DFT results

r2SCAN gives Hf$_{2}$ZrTaFe$_{8}$ (P3m1, #156) a plasma frequency of 2.90 eV, a rms Fermi velocity of 2.80 ×10⁵ m/s, a resistivity times mean free path of 17.4 ×10⁻¹⁶ Ω m², a lowest plasma frequency of 2.87 eV, a highest plasma frequency of 2.97 eV and a resistivity times mean free path along best axis of 15.4 ×10⁻¹⁶ Ω m².